Computed values

formula  system  functional  Bader charge of P (ground state) [e]  change in the Bader charge of P (from the perfect crystal) [e]
indium phosphide (InP)  Re_{In}, charge 0, atom: P with 1 Re at 2.30 Å and 3 In at 2.61 Å, 2.3 Å from the defect  r2SCAN  -0.68  0.14
gallium phosphide (GaP)  Au_{Ga}, charge -2, atom: P with 3 Ga at 2.31 Å and 1 Au at 2.39 Å, 2.4 Å from the defect  r2SCAN  -0.62  0.18